DFT results

crystal & space group & theory & result & lab value \\
\hline
YBiIrSe5 & P-1 & r²SCAN+rVV10 & formation energy per atom -0.9 eV/atom & - \\
Ti₆Co₂AuC₆ & Cmme & r2SCAN & mass density 6.83 g/cm^3; atomization energy per atom 6.49 eV/atom; total DOS at the Fermi energy 0.308 per eV per atom & - \\
K₂AlSiB₆ & R3m & r2SCAN & mass density 2.35 g/cm^3; formation energy with respect to competing phases 177 meV atom⁻¹; atomization energy per atom 4.65 eV/atom & - \\
delafossite CuFeO2 & R-3m & r²SCAN+U+rVV10 & calculated bandgap energy 1.3 eV & band gap 1.5 eV (delafossite) \\
Y₂MnNiSi₂ & P2₁/m & r2SCAN & formation energy per atom -0.7 eV/atom & - \\
MoTcO₅ & C2 & r²SCAN+U, by a search for non-collinear orders & total magnetic moment allowing for noncollinear order 0.00 μB per formula unit & - \\
Ni₂Pd₃ & I4/mmm & r2SCAN & mass density 10.93 g/cm^3; formation energy with respect to competing phases 22 meV atom⁻¹; atomization energy per atom 4.32 eV/atom; total DOS at the Fermi energy 0.83 per eV per atom & - \\
SiTeSe & I2₁2₁2₁ & r²SCAN+rVV10 & magnetization M 0.0 Bohr magnetons per atom & - \\